{"formula": "Br1 I2 Rb1", "sg": "Pnma", "xc": "G0W0 from r2SCAN (with r2SCAN's spin-orbit coupling added)", "theoretical lowest direct G₀W₀ quasiparticle gap including SOC [eV]": 3.41, "smallest vertical gap minus band gap by single-shot GW including spin-orbit effects [eV]": 0.00}
{"formula": "Li4CaS3 (lithium calcium sulfide)", "sg": "P-43m", "xc": "r2SCAN+rVV10", "V/N [Å3/atom]": 21.6}